two-step iridium thermal ALD on an Ir(111) substrate with an Ir(hfacac)(CO)₂–(CH₃)₂NNH₂ pulse sequence, doses: 10 Pa for 2 s then 100 Pa for 10 s, with 5 s purges, hfac: hexafluoroacetylacetonate by a mean-field microkinetic model on rev-vdW-DF2 (worse than guessing on published processes) (remark: this model missed its lab check; the model has no sink for the precursor's carbon, so any that stays limits growth; no growth of Ir, with solid C favoured; that may be false, as this functional puts deposition too far uphill) → net Ir GPC at 100 °C 0.00 atoms/nm²